Calculated properties

## amorphous InGaZnO4 cooled from the melt at 270 K/ps, O atom (bonded to 3 In and 1 Ga; 2.83 Å from the defect) at an O vacancy (charge 0; the missing O was bonded to 2 In and 1 Ga; nearest metals Ga at 1.6 Å, In at 1.7 Å, In at 2.5 Å, In at 3.5 Å and In at 3.5 Å)
r2SCAN results
remark: such values missed their lab check; a learned potential made the glass
quadrupole coupling C_Q of ¹⁷O: -2.82 MHz
field-gradient asymmetry η: 0.69